First-principles data

formula, symmetry, system, theory, remark, "change in fault energy per 1% of sites, estimated for a dilute random solid solution [mJ/m²]"
Au, "Fm3̄m, cubic", Zn_Au at the (111) CTB, r2SCAN (VASP), this method missed its lab check, -0.9
Ir, "Fm3̄m, cubic", Se_Ir at the (111) CTB, r²SCAN, this method missed its lab check, -11.1